When ZnIn2SnO6 in R3 is calculated with r²SCAN+rVV10, the formation energy is -1.84 eV/atom.